Calculated properties

Ti$_{7}$B$_{12}$Sb$_{2}$ (space group P-6m2, #187) by DFT-r2SCAN -> formation energy from the elements -1.0 eV per atom
SnMgKRbS$_{4}$ (space group I222, #23) by DFT-r2SCAN -> formation energy from the elements -1.2 eV per atom